Computed values

Task: estimate the MS2 result for ordered Cs$_{0.5}$Li$_{1.5}$S (P$\bar{3}$m1).
Answer: elastic constant C13 5.97 GPa, elastic constant C33 9.23 GPa, elastic constant C44 5.39 GPa, Poisson's ratio (Hill average) 0.291, longitudinal speed of sound in a polycrystal 2.719 km/s and transverse speed of sound in a polycrystal 1.476 km/s